Simulation summary

| formula | symmetry | method | calculated min. direct gap [eV] |
|---|---|---|---|
| KCuSe | P4/nmm | HSE06 hybrid DFT | 1.454 |